formula & space group & system & functional & remark & result \\
\hline
Zr2CoNi & P21/m & Al substituting for Co, 25% Al & GGA-PBEsol & - & density of electronic states g(E) within roughly 0.4 eV on either side of the Fermi level 0.816 states/eV per atom \\
SiSn & P63mc & (11-20) surface, 6.3 Å film, hydrogen-capped & HSE & - & calculated direct gap E$_g$,dir 2.989 eV \\
HfS$_2$Te$_2$W & Cm, monoclinic & - & HSE & doubtful: it includes the strain energy of another functional's geometry & E$_{form}$ -0.70 eV per atom \\
Co$_2$CuGe$_2$ & P2/c, monoclinic & germanium-site indium (9-fold site), 1 out of 12 & GGA-PBEsol & doubtful: it relaxed to a cell whose proportions differ from the given one's by over 8% & substitutional energy 0.74 eV \\
Zr5Te6 & P-3m1 & Lu substituting for Zr (site 1 of 4), 1 in 15 & GGA-PBEsol & - & density of electronic states g(E) within roughly 0.4 eV on either side of the Fermi level 0.604 states/eV per atom \\
Bi$_2$S$_3$Se & Cm, monoclinic & - & PET-OMAD-S+D3(BJ) (machine-learned potential) & - & E$_{form}$ -0.44 eV per atom \\
HfFe2Al & P4/mmm & Zr substituting for Hf, 12.5% Zr & r²SCAN & doubtful: the cells may be in different spin or electronic states, so their differences needn't come from the stated change & density of electronic states g(E) within roughly 0.4 eV on either side of the Fermi level 0.588 states/eV per atom; spin polarization P close to the Fermi level -32.89 %; net spin magnetization integrated over the cell 7.018 μB; largest atomic spin magnetic moment 1.511 μB \\
Se$_2$Sn$_6$Te$_3$ & C2/m, monoclinic & - & HSE & doubtful: it includes the strain energy of another functional's geometry & E$_{form}$ -0.17 eV per atom \\
Au$_6$RhZr$_2$ & C2/m, monoclinic & (100) slab, 12.0 Å thick layer & WC & doubtful: it includes the strain energy of another functional's geometry & specific surface energy 1.46 J/m2 \\
AlLiO$_6$Si$_2$ & C222, orthorhombic & aluminum-site mercury, 1 out of 4 & WC & - & net spin magnetization integrated over the cell 1 μB; largest atomic spin magnetic moment 0.171 μB \\
Ga$_3$Mg & Pm-3m, cubic & neutral gallium self-interstitial, calculated in a cell of 32 atoms & DFT-LDA & doubtful & density of electronic states g(E) within roughly 0.4 eV on either side of the Fermi level 0.377 states/eV per atom \\
vacancy-ordered double perovskite Rb2HfCl6 & Fm-3m & (111) surface, 17.5 Å film & HSE & - & electron affinity 2.25 eV \\